Formula	Space group	Case	Method	Remark	Result
Sc2Ti2O7	C2/m	(010) surface, ending in Sc over 2 O, from the bulk band edges	HSE06	-	electron affinity 2.3 eV
Rb2Cu2TiS4	P42/mcm	Nb on Ti's site	r2SCAN with HSE06 band edges	further charges may be stable	no. of unpaired e⁻ (charge +1) 0.00; no. of unpaired e⁻ (charge 0) 1
SrMgN	Cmcm	-	r2SCAN+rVV10	-	vertical distance between the top and bottom atoms of a layer 5.46 angstrom; basal spacing of the crystal 9.27 angstrom; closest atomic contact between neighboring layers 4.27 angstrom
KTbS₂	R-3m	potassium antisite on the terbium site	r2SCAN+rVV10 with HSE06 band edges	further charges may be stable	zero-phonon transition energy for electron capture by the q = -1 defect 2.21 eV; E_rel (e⁻ capture at q = -1) 0.55 eV; ⟨ħω⟩ (e⁻ capture, initial q = -1) 23 meV; lower-bound estimate of the Huang–Rhys parameter S for electron trapping in charge state -1 23.5; classical nonradiative multiphonon (NMP) barrier for electron capture in charge state -1 1.28 eV; peak emission energy Eem for electron capture at charge -1 (if radiative) 1.67 eV
CaC2-type barium dioxide	-	nitrogen dopant on an oxygen site, in equilibrium with the host's decomposition products	r2SCAN with HSE06 band edges	-	formation energy with the Fermi level at midgap 2.20 eV
KPO₂NH(10-11) slab	R-3	outermost layer O, subsurface KO	r2SCAN	-	occupied surface-state level above the bulk VBM 0.28 eV; depth of empty surface states below the conduction band minimum 0.25 eV; scalar surface stress ½ Tr f (positive if tensile) -0.2 N/m
LiCuCO₃	P2₁/c	copper vacancy, growth conditions giving the lowest defect formation energy	r2SCAN with HSE06 band edges	further charges may be stable	E_f(q = 0, EF = E_VBM) 0.12 eV; E_f(q = -1, EF = E_VBM) 1.13 eV
Sr2Bi2O2S3	C2/m	Li on Sr's site, in the growth that favours it most	r2SCAN with HSE06 band edges	-	formation energy with the Fermi level at midgap 0.39 eV
CaCuSn	Imm2	neutral copper vacancy, 4d position, fractional coordinates 0, 0.07, 0.38, Cu-rich chemical potential	r2SCAN	-	E_form 0.6 eV
alpha-beryllium dichloride	Ibam	lithium dopant on a beryllium site	r2SCAN+rVV10 with HSE06 band edges	further charges may be stable	acceptor ionization energy (-/0) 2.67 eV; (-/0) defect level below the bottom of the conduction band 5.19 eV
MnSc₂O₄(111) slab	Fd-3m	outermost layer half a plane of Sc, subsurface Mn, from the bulk band edges	HSE06	-	E_vac − E_VBM 4.0 eV
BaIrSbO6	P312	(0001) surface, ending in half a plane of Ba over 3 O	r2SCAN	-	depth of empty surface states below the conduction band minimum 0.13 eV; scalar surface stress ½ Tr f (positive if tensile) -0.7 N/m